Calculated properties

KMo3Se3 (P63/m) by HSE06+SOC => undoped Seebeck coefficient at 300 K -2 μV/K, undoped Seebeck coefficient at 600 K -3 μV/K, undoped Seebeck coefficient at 900 K -4 μV/K
CoSi3P3 (P21) by r²SCAN+SOC (remark: The undoped crystal's own electrons and holes change the coefficient by 10 μV/K or more up to 10¹⁸ per cm³ at 900 K, and the second set's often at heavier doping and lower temperature too. Those values hang on the gap, and on giving electrons and holes the same relaxation time. r2SCAN usually makes a gap too narrow. HSE06 gives these bands a gap of 1.87 eV) => intrinsic Seebeck coefficient along the direction of highest electrical conductivity at 900 K -500 μV/K, undoped Seebeck coefficient along the second-best conducting direction at 900 K -370 μV/K, 900 K undoped thermopower along the axis of third-highest σ -321 μV/K
Al₂SSi (I4̄2d, no. 122) by r²SCAN+SOC => Seebeck coefficient along a at zero doping and T = 900 K -437 μV/K, intrinsic c-axis thermopower at 900 K -350 μV/K
Hg₂MgS₃ (Imm2, no. 44) by HSE06+SOC => undoped Seebeck coefficient at 900 K -555 μV/K